First-principles data

Formula & Space group & Case & Method & net magnetic moment μ [Bohr magnetons per atom] \\
\hline
Zn2NiO3 & P-3m1 & -1% biaxial strain in the (0001) plane & DFT (LDA) & 0.00 \\
hexagonal DyY & P-6m2 & uniaxially strained by +2.4% along [0001] & DFT (LDA) & 2.33 \\
trigonal Li$_2$MnO$_2$ & P-3m1 & uniaxially strained by +1% along [0001] & DFT (LDA) & 1.00 \\
cubic MnPtAgGa & F-43m & - & PW91 & 0.99 \\